Calculated properties

| formula | symmetry | case | functional | remark | result |
|---|---|---|---|---|---|
| CdHg3S4 | R3m | - | vdW-DF2 | - | VRH shear modulus G 11.99 GPa; aggregate Young's modulus Y (VRH) 32.81 GPa; C11 62.23 GPa; C12 33.40 GPa; C13 29.08 GPa; C33 66.33 GPa |
| Si4CSn2Ge | P1 | - | LAK | doubtful: it includes the strain energy of another functional's geometry | total energy with respect to the Cm configuration with 100% unlike-atom pairs -51.97 meV atom⁻¹ |
| TaCr8 | No. 139 | - | DFT (r2SCAN) | - | average volume per atom 12.0 A^3/atom |
| TaFeAs | No. 189 | - | DFT-PBEsol | - | average volume per atom 13.6 A^3/atom |
| Rb2Cu2HfTe4 | No. 12 | - | PET-OMat-S (machine-learned potential) | - | min. optical phonon freq. at Γ (imag. as negative) 17.20 cm-1 |
| Co5Cu | No. 10 | (010) plane strained biaxially by +3%, remaining dimensions unchanged | DFT-PBEsol | - | average distance from each atom to its closest neighbor 2.453 Å; shortest bond length from Co to its first coordination sphere 2.453 Å; maximum distance from Co to its first-shell neighbors 2.561 Å |
| CsMnOsO6 | No. 162 | - | DFT-PBEsol | - | magnetic moment 0.19 Bohr magnetons per atom |
| ZrAg5 | No. 123 | - | DFT (r2SCAN) | - | a 2.972 Å; c-axis length 12.29 Å; crystal density 9.646 g cm⁻³; average distance from each atom to its closest neighbor 2.898 Å |
| Pb4BiSbBr2 | No. 10 | - | DFT (r2SCAN) | - | a 7.907 Å; b-axis lattice constant 4.622 Å; c-axis length 8.010 Å; crystal density 7.950 g cm⁻³; average distance from each atom to its closest neighbor 3.198 Å |
| RaMoF6 | R-3m | +2% biaxial strain in the (11-20) plane | r²SCANh | - | calculated Eg 1.65 eV |
| Zr2CoNi3Ge3 | No. 38 | +1% (001) biaxial strain | hybrid DFT (HSE06) | - | calculated Eg 0.00 eV |
| C4H8N10O8 | No. 2 | - | HSE06+D3(BJ) | - | calculated Eg 3.73 eV |